Fr5IrO6 (C2/m) by r2SCAN → E_f -1.20 eV per atom